Computed values

Crystal & Symmetry & System & Functional & Remark & Result \\
\hline
m-ZrO$_{2}$ & - & C$_{\mathrm{O}}$-H$_{\mathrm{i}}$ associate, charge -1, on the O site with 4 Zr at 2.15 to 2.27 Å, atom: C with 1 H at 1.10 Å, 4 Zr at 2.19 to 2.26 Å and 5 O at 2.67 to 2.80 Å, part of the defect & r²SCAN ΔSCF & such values missed their lab check & initial-state contribution to the C 1s core-level shift relative to interstitial C in charge state +4 -9.59 eV \\
α-cristobalite SiO2(101) with 4.9 single silanols per nm² & - & C atom (in a molecule with no bond to the surface; bonded to H, O and C) of intact adsorbed butanal, coverage 0.61 per nm² & r²SCAN ΔSCF on r²SCAN+rVV10 geometries & not checked against measurements; at best metastable, as a reacted form is lower & initial-state part of the C 1s shift (relative to C bonded to H, O and C in gaseous butanal) 1.27 eV \\
bare Rh(111) surface & - & C atom (in C2H5Zn; bonded to 2 H, C and Zn) of reacted ZnEt2 (split into C2H5Zn (on Rh) and C2H5 (on Rh)), adsorption density 1.01 nm⁻² & r²SCAN ΔSCF on r²SCAN+rVV10 geometries & not checked against measurements; other products may be lower & initial-state part of the C 1s shift (relative to C bonded to 2 H, C and Zn in gaseous ZnEt2, after adding the adsorbate-free surface's work function) 0.86 eV \\
(111)-oriented TiN with O on every N site of the next growth layer and H attached to one of every three such O atoms & - & C atom (in C7H18NSi, which has no bond to the surface; bonded to 2 H and 2 C; one of 2 alike) of reacted trimethyl(pyrrolidino)silane (turned into C7H18NSi (with H from the slab, with no bond to the surface)), adsorption density 1.08 nm⁻² & r²SCAN ΔSCF on r²SCAN+rVV10 geometries & not checked against measurements; an idealized termination; other products may be lower & initial-state part of the C 1s shift (relative to C bonded to 2 H and 2 C in gaseous SiMe3(NC4H8), after adding the adsorbate-free surface's work function) 1.14 eV \\
Mo(110)-(2×1) with 0.5 ML of O in threefold hollow sites & - & C atom (bonded to 3 H and C; 3.8 Å above the adsorbate-free surface's top heavy atom) of intact adsorbed acetylacetone (enol), adsorption density 0.89 nm⁻² & r²SCAN ΔSCF on r²SCAN+rVV10 geometries & not checked against measurements; at best metastable, as a reacted form is lower & initial-state part of the C 1s shift (relative to C bonded to 3 H and C in gaseous Hacac, 1.49 Å from its heavy neighbour, after adding the adsorbate-free surface's work function) 1.24 eV \\
corundum (Al$_{2}$O$_{3}$) & - & C$_{\mathrm{Al}}$-O$_{\mathrm{i}}$ associate, charge -1, atom: C with 3 O at 1.17 to 1.41 Å, part of the defect & r²SCAN ΔSCF & such values missed their lab check & initial-state C 1s binding-energy shift with respect to the C_Al defect with charge +1 -2.99 eV \\
Ru(0001), with a quarter layer of O in hcp hollows (2×2) & - & C atom (bonded to 2 H, N and C; C-N 1.48 Å, C-C 1.54 Å) of intact adsorbed trimethyl(pyrrolidino)silane, coverage 0.99 per nm² & r²SCAN ΔSCF on r²SCAN+rVV10 geometries & not checked against measurements & initial-state part of the C 1s shift (relative to C bonded to 2 H, N and C in gaseous SiMe3(NC4H8), after adding the adsorbate-free surface's work function) 1.30 eV \\
amorphous Si$_{3}$N$_{4}$ bearing 4.3 NH$_{2}$ groups and 4.3 NH groups per square nanometer & - & C atom (in CO; bonded to O, and to N and Si of the surface) of reacted CO (inserted into a surface Si-N bond), adsorption density 0.86 nm⁻² & r²SCAN ΔSCF on r²SCAN+rVV10 geometries & not checked against measurements; one small patch, and a learned potential made the glass; the surface is metastable, as it has a lower form; other products may be lower & initial-state C 1s chemical shift referenced to O-bonded C in the free CO molecule -1.75 eV \\
Si(100)-(2×1), with one Cl on each dimer atom & - & C atom (bonded to H and 2 N) of intact adsorbed imidazole, coverage 0.85 per nm² & r²SCAN ΔSCF on r²SCAN+rVV10 geometries & not checked against measurements; a bond of the surface opens & initial-state part of the C 1s shift (relative to C bonded to H and 2 N in gaseous imidazole) 3.08 eV \\
bare cubic TaN(100), distorted & - & C atom (in C3H5O2; bonded to 3 H and C) of reacted EtCOOH (split into C3H5O2 (on Ta) and H (on Ta)), coverage 0.65 per nm² & r²SCAN ΔSCF on r²SCAN+rVV10 geometries & not checked against measurements; the thin slab distorts; the surface is metastable, as it has a lower form; the slab is probably too thin, so it may be 0.4 eV off; other products may be lower & initial-state part of the C 1s shift (relative to C bonded to 3 H and C in gaseous EtCOOH, after adding the adsorbate-free surface's work function) -0.03 eV \\
NiAl(110) (clean surface) & - & C atom (bonded to 3 H and C) of intact adsorbed EtSH, adsorption density 1.08 nm⁻² & r²SCAN ΔSCF on r²SCAN+rVV10 geometries & not checked against measurements & initial-state part of the C 1s shift (relative to C bonded to 3 H and C in gaseous EtSH, after adding the adsorbate-free surface's work function) 1.26 eV \\
clean (010)-oriented NiSi surface (Pnma convention, b shorter than a and c) & - & C atom (bonded to 3 H and Si; one of 3 alike) of intact adsorbed SiMe3Cl, adsorption density 0.89 nm⁻² & r²SCAN ΔSCF on r²SCAN+rVV10 geometries & not checked against measurements; the thin slab distorts; the surface is metastable, as it has a lower form; at best metastable, as a reacted form is lower & initial-state part of the C 1s shift (relative to C bonded to 3 H and Si in gaseous SiMe3Cl, after adding the adsorbate-free surface's work function) 0.93 eV \\
diamond (C) & - & B$_{\mathrm{C}}$-H$_{\mathrm{i}}$ associate, charge 0, atom: C with 1 H at 1.13 Å, 3 C at 1.52 to 1.53 Å and 1 B at 1.87 Å, 1.1 Å from the defect & r²SCAN ΔSCF & such values missed their lab check & C 1s BE shift due to initial-state effects, relative to the perfect lattice 0.46 eV; ΔE$_{B}$(C 1s) due to final-state effects (vs. the pristine host) -0.14 eV \\
Ir(111)-(2×2)-O (θ = 1/4, fcc sites) & - & C atom (in C3H5O; bonded to 3 H and C) of reacted EtCOOH (split into C3H5O (on Ir and O) and OH (on Ir)), adsorption density 0.98 nm⁻² & r²SCAN ΔSCF on r²SCAN+rVV10 geometries & not checked against measurements; other products may be lower & initial-state part of the C 1s shift (relative to C bonded to 3 H and C in gaseous EtCOOH, after adding the adsorbate-free surface's work function) 0.56 eV \\
unpassivated germanium (100) in the p(2×2) tilted-dimer structure & - & C atom (bonded to 2 H, O and C) of intact adsorbed EtOH, adsorption density 0.78 nm⁻² & r²SCAN ΔSCF on r²SCAN+rVV10 geometries & not checked against measurements & initial-state part of the C 1s shift (relative to C bonded to 2 H, O and C in gaseous EtOH) 1.58 eV \\
β-Ga$_{2}$O$_{3}$ & C2/m & C$_{\mathrm{O}}$, charge 0, on the O site with 3 Ga at 1.84 to 1.94 Å, atom: C with 1 O at 1.62 Å and 3 Ga at 1.94 to 1.97 Å, part of the defect & r²SCAN ΔSCF & such values missed their lab check & initial-state contribution to the C 1s core-level shift relative to interstitial C in charge state +4 -7.39 eV \\
clean (001) face of TiSi$_{2}$ in the C54 structure & - & C atom (in C8H21N2Si; bonded to 3 H and C; one of 6 alike) of reacted SiH2(NHtBu)2 (split into C8H21N2Si (on Si and Ti) and H (on Si)), adsorption density 0.64 nm⁻² & r²SCAN ΔSCF on r²SCAN+rVV10 geometries & not checked against measurements; the thin slab distorts; the surface is metastable, as it has a lower form; other products may be lower & initial-state part of the C 1s shift (relative to C bonded to 3 H and C in gaseous SiH2(NHtBu)2, after adding the adsorbate-free surface's work function) 0.72 eV \\
amorphous HfO2 with 6.7 OH per nm² & - & C atom (bonded to H, O and C) of intact adsorbed benzaldehyde, coverage 0.84 per nm² & r²SCAN ΔSCF on r²SCAN+rVV10 geometries & not checked against measurements; one small patch, and a learned potential made the glass & initial-state part of the C 1s shift (relative to C bonded to H, O and C in gaseous benzaldehyde) 0.63 eV \\
Al2O3 on 4H-SiC(0001) & - & C atom (bonded to 3 Si at 1.87 to 1.90 Å and 1 Al at 1.99 Å; 3.0 Å from the defect's centre; 0.8 Å into the 4H-SiC from the interface at the C face (000-1) of 4H-SiC) at a C dangling bond (backed by three Si) (charge 0; spin moment 1 μB; 1.1 Å into the 4H-SiC from the interface at the C face (000-1) of 4H-SiC) in a stack & PBEsol ΔSCF on HSE06 geometries & atoms' shifts narrowly missed their lab check; one small model of the interface & initial-state term of the C 1s XPS chemical shift, measured from the mean peak position within the 4H-SiC of the defect-free model 0.06 eV; final-state (FS) part of the carbon 1s photoemission line shift from the interior average of the 4H-SiC in the absence of the defect 0.00 eV \\
hydroxylated hexagonal La$_{2}$O$_{3}$(0001) (10.0 OH/nm²) & - & C atom (in C9H17N2Zr; bonded to 3 H and N; one of 4 alike) of the adsorbed product of the step O-H* + ZrCp(NMe2)3 → O-Zr(C5H5)(NMe2)2* + HNMe2, adsorption density 0.83 nm⁻² & r²SCAN ΔSCF on r²SCAN+rVV10 geometries & not checked against measurements; one of several forms of this termination; the surface is metastable, as it has a lower form; the product may have lower forms & initial-state part of the C 1s shift (relative to C bonded to 3 H and N in gaseous ZrCp(NMe2)3) -0.69 eV \\
4H-SiC & P63mc & interstitial C next to interstitial H, 4H polytype, charge +1, on the C site with 4 Si at 1.88 to 1.90 Å, atom: C with 1 H at 1.09 Å, 1 C at 1.34 Å and 2 Si at 1.86 Å, part of the defect & r²SCAN ΔSCF & such values missed their lab check & initial-state contribution to the C 1s core-level shift relative to the average over C sites in the perfect crystal 1.12 eV; core-hole screening component of the C 1s XPS chemical shift with respect to the mean over carbon sites in the defect-free crystal 0.22 eV \\
bare Co(0001) surface & - & C atom (in C7H10Pt; bonded to 3 H and C) of reacted Pt(MeCp)Me3 (split into C7H10Pt (on Co) and 2 × CH3 (on Co)), adsorption density 1.19 nm⁻² & r²SCAN ΔSCF on r²SCAN+rVV10 geometries & not checked against measurements; other products may be lower & initial-state part of the C 1s shift (relative to C bonded to 3 H and C in gaseous Pt(MeCp)Me3, after adding the adsorbate-free surface's work function) 1.04 eV \\
SiO2 on 4H-SiC(11-20) & - & C atom (bonded to 4 Si at 1.82 to 1.88 Å; 1.8 Å from the defect's centre; 2.3 Å into the 4H-SiC from the interface) at a Si dangling bond (backed by three C) (charge 0; spin moment 1 μB; 0.8 Å into the 4H-SiC from the interface) in a stack & PBEsol ΔSCF on HSE06 geometries & atoms' shifts narrowly missed their lab check; one small model of the interface & initial-state term of the C 1s XPS chemical shift, measured from the mean peak position within the 4H-SiC of the defect-free model -0.21 eV; final-state (FS) part of the carbon 1s photoemission line shift from the interior average of the 4H-SiC in the absence of the defect 0.08 eV \\